{"compound": "BeCdSe2", "space_group": "Pmc21, orthorhombic", "system": "(010) surface plane, 20.9 Å thick film", "method": "SCAN+rVV10", "ionization energy [eV]": 5.68}
{"compound": "Cu2HgGeS2Te2", "space_group": "Fmm2", "system": "(110) surface, 11.6 Å film", "method": "HSE06", "ionization energy [eV]": 5.77}
{"compound": "BaSe2S", "space_group": "P-421m, tetragonal", "system": "(100) surface plane, 10.6 Å thick film", "method": "PBEsol+D3(BJ)", "ionization energy [eV]": 4.91}
{"compound": "Ce2N2Se", "space_group": "P-3m1, trigonal", "system": "(10-11) surface plane, 6.1 Å thick film", "method": "r2SCAN", "ionization energy [eV]": 2.81}
{"compound": "ordered Hf0.25Zr0.25Ti0.5S2", "system": "two-dimensional (2D) nanosheet", "method": "TM", "ionization energy [eV]": 6.22}
{"compound": "BaCuAs", "space_group": "I41md, tetragonal", "system": "(110) surface plane, 6.2 Å thick film", "method": "PBEsol", "ionization energy [eV]": 3.14}
{"compound": "Cu2SnSSe2", "space_group": "Cmc21, orthorhombic", "system": "(110) surface plane, 17.6 Å thick film", "method": "optPBE-vdW", "ionization energy [eV]": 5.21}
{"compound": "ordered Hg0.6Zn0.4Te", "space_group": "I-4m2, tetragonal", "system": "(100) surface plane, 6.7 Å thick film", "method": "HSE06", "ionization energy [eV]": 5.38}
{"compound": "AuBiTe", "system": "(001) film, about 10 Å thick (on the ordered crystal's own axes), with In for the outermost Bi", "method": "HISS", "ionization energy [eV]": 4.78}
{"compound": "ordered PbSe0.5Te0.5", "space_group": "I41/amd, tetragonal", "system": "(100) surface plane, 9.4 Å thick film", "method": "r2SCAN", "ionization energy [eV]": 4.55}
{"compound": "iron(III) arsenate", "space_group": "Pmn21, orthorhombic", "system": "(100) surface plane, 8.7 Å thick film", "method": "r2SCAN", "remark": "not the ground state", "ionization energy [eV]": 7.56}
{"compound": "GeBiSbTe4", "system": "two-dimensional (2D) nanosheet", "method": "r2SCAN", "ionization energy [eV]": 5.14}